Computed values

TiN(001) on LiF(110) (rock salt structure) by r²SCAN+rVV10 => spacing 2.11 Å
largely disordered Be3Zr on amorphous HfO2 with 4.5 O/nm² between them by r2SCAN (remark: a learned potential made the glass) => work function of the parted electrode 3.764 eV
Fm-3m Au(111) on P-3m1 Co2AlSi2(0001) by r²SCAN+rVV10 => work of separation 2.44 J/m², shortest distance across 2.35 Å, contact potential 0.14 eV
P213 RhSi(100) on P-43m Cu3TaS4(100) by r²SCAN+rVV10 (remark: this method failed a lab check: work of separation) => work of separation 0.99 J/m²
ML Sb2Te3 supported on NbSe2 by r²SCAN+rVV10 => unrelaxed work of separation 0.314 J/m², spacing 3.328 Å, work function of the contact 5.789 eV, change of vacuum level on adding the sheet -0.801 eV
ML SnS2 supported on Y (10-10) by r²SCAN+rVV10 (remark: the sheet didn't stay whole) => unrelaxed work of separation 11.937 J/m², spacing -0.967 Å, work function of the contact 3.433 eV, change of vacuum level on adding the sheet 1.567 eV
F-43m GaP(100) on I-42m Ag2ZnSnS4(001) by r²SCAN+rVV10 => work of separation 1.39 J/m², shortest distance across 2.39 Å, interface dipole 0.84 eV
H as an interstitial at the interface of C49-TiSi2(010) on Si0.5Ge0.5(001), 1.62×10¹⁴ per cm² by HSE06 (remark: an idealized interface; the same calculation in r2SCAN failed its lab check) => energy relative to the main interface site (as an interstitial, in the interior of Si0.5Ge0.5) 1.85 eV, energy relative to the main interface site (as an interstitial, in the interface) 0.00 eV, energy relative to the main interface site (as an interstitial, in the interior of C49-TiSi2) 1.04 eV
amorphous Y0.6Dy0.4O1.5/4H-SiC by r²SCAN with hybrid band edges (remark: a learned potential made the glass; 4f levels left out) => hole barrier 2.482 eV
Fd-3m TiW (110) [bcc (110)] on a F-43m InSb (110) substrate by r²SCAN+rVV10 with HSE06 band edges (remark: this method failed a lab check: a barrier's change between two metals on one substrate) => electron barrier -0.52 eV, hole barrier 0.61 eV
Pca2_1 HfO2 (100)/Im-3m Ta (100) by r²SCAN+rVV10 (remark: this method missed its lab check) => electronic permittivity of the film along the normal 4.63
SiGe (001) covered by ScPt3 by r²SCAN with HSE06 band edges (remark: this method failed its lab check) => electron barrier 0.65 eV, hole barrier 0.38 eV
YGa2 on Si(001) by r²SCAN with HSE06 band edges (remark: this method failed its lab check) => electron barrier 0.18 eV, hole barrier 0.94 eV
Cu (111)/SrO-terminated SrTiO3 (001) stack by r²SCAN+rVV10 with HSE06 band edges => electron barrier 1.49 eV
interface between largely disordered IrLu and amorphous HfO2, with 2 O/nm² at the interface by r²SCAN with HSE06 band edges (remark: a learned potential made the glass; doubtful) => hole barrier 4.467 eV
BaGe on Si(001) by r2SCAN => interface energy 0.30 J/m²
CuPd(110) on YOF(0001) (rhombohedral oxyfluoride structure) by r²SCAN+rVV10 (remark: this method failed a lab check: a work of adhesion's change between two substrates) => work of separation 0.57 J/m², work of adhesion (at most twice the metal's surface energy) 0.57 J/m², contact angle 135 degrees
interface between Ir3La and amorphous Al2O3 by r2SCAN (remark: a learned potential made the glass; this method failed a lab check: effective work function on HfO₂) => effective work function 3.824 eV
Im-3m Ra (110)/F-43m AlSb (110) by r²SCAN+rVV10 => shortest distance across 3.34 Å, interface dipole -2.12 eV
Fm-3m HoTe (100) on a Cmcm InPO4 (112) substrate by r²SCAN+rVV10 with HSE06 band edges (remark: this method failed a lab check: a barrier's change between two metals on one substrate; 4f levels left out) => electron barrier 0.24 eV, hole barrier 4.28 eV
P6_3/mmc Cr2AlC (0001)/Ia-3 In2O3 (100) by r²SCAN+rVV10 => shortest distance across 1.88 Å
P63/m Nb3Te4(11-20) on P63/mmc Sc2O2S(0001) by r²SCAN+rVV10 with HSE06 band edges (remark: this method failed a lab check: a barrier's change between two metals on one substrate) => electron barrier 0.95 eV, hole barrier 2.29 eV
P63/mmc Ta4AlC3(0001) on Cmce LaOS(110) by r²SCAN+rVV10 (remark: this method failed a lab check: work of separation) => work of separation 1.73 J/m²
amorphous Ca0.8Si0.2O1.03N0.11/4H-SiC by r²SCAN with hybrid band edges (remark: a learned potential made the glass; this method failed a lab check: barrier for electrons) => electron barrier 0.402 eV
YS on SiGe(001) by r2SCAN => interface energy 0.54 J/m²
interface between IrSi and amorphous Al2O3 by r²SCAN with HSE06 band edges (remark: a learned potential made the glass; doubtful) => hole barrier 3.978 eV
interface of Ba0.5Ca0.5HfO3 with PbZrO3 on a (001) LaInO3 substrate by a dielectric-dependent hybrid with spin–orbit coupling => hole barrier from the first layer into the second -1.196 eV, computed first layer's gap 6.078 eV, computed second layer's gap 3.536 eV
amorphous Ba0.6Si0.4O1.4/Ge7Sn by r²SCAN with hybrid band edges (remark: a learned potential made the glass; this method failed its lab check) => electron barrier 3.412 eV, hole barrier 2.848 eV
Cmcm TiSi2(010) on R-3 ZnTiO3(10-14) by r²SCAN+rVV10 => shortest distance across 2.04 Å, interface dipole -0.51 eV
interface between crystalline MoAlC2 and amorphous Al2O3, with 7 O/nm² at the interface by r2SCAN (remark: a learned potential made the glass; this method failed its lab check) => effective work function 4.665 eV
Ga2AsP (110) covered by NbAl3 by r²SCAN with HSE06 band edges (remark: this method failed its lab check) => electron barrier 0.82 eV, hole barrier 0.99 eV
Pm-3m ZrIr3 (110) on a Fd-3m La2Zr2O7 (110) substrate by r²SCAN+rVV10 with HSE06 band edges (remark: this method failed a lab check: a barrier's change between two metals on one substrate) => electron barrier 1.99 eV, hole barrier 3.56 eV